HSE06 ΔSCF on r2SCAN+rVV10 geometries run on bare amorphous InGaZnO4, surface Zn atom (bonded to 3 O, and to N of the adsorbate; 1.6 Å below the adsorbate-free surface's top heavy atom) beside intact adsorbed pyridine, coverage 0.86 per nm² (remark: its lab check passed, but had no case like this; one small patch, and a learned potential made the glass) finished: core-level Zn 2p3/2 binding-energy shift (relative to the substrate's own line) = 0.18 eV
r2SCAN ΔSCF on r2SCAN+rVV10 geometries run on hydroxylated w-ZnO(0001) with a bridging OH coverage of 5.6 nm⁻², surface Zn atom (bonded to 4 O; 1.3 Å below the adsorbate-free surface's top heavy atom) beside the adsorbed product of the step OH* + CF3COOH → O2CCF3* + H2O, at a coverage of 0.92/nm² (remark: its lab check passed, but had no case like this; the slab has an unscreened polarization field; the slab's own field lowers the top's lines by roughly 0.2 eV against the substrate's; the product may have lower forms) finished: core-level Zn 2p3/2 binding-energy shift (relative to the substrate's own line) = 0.66 eV, initial-state part of the Zn 2p3/2 shift (relative to the substrate's own line) = 0.44 eV